Calculated properties

compound	space group	functional	result
Al$_{3}$BaRu	Pm$\bar{3}$m, cubic	r2SCAN	PDOS(E$_{F}$) of barium 5d orbitals per eV per atom of Ba 0.80; PDOS(E$_{F}$) of ruthenium 4d orbitals per eV per atom of Ru 0.46; PDOS(E$_{F}$) of aluminum 3p orbitals per eV per atom of Al 0.18
Cu$_{3}$SiY$_{2}$	Fmmm, orthorhombic	r2SCAN	PDOS(E$_{F}$) of yttrium 4d orbitals per eV per atom of Y 1.02; PDOS(E$_{F}$) of copper 3d orbitals per eV per atom of Cu 0.12; PDOS(E$_{F}$) of silicon 3p orbitals per eV per atom of Si 0.46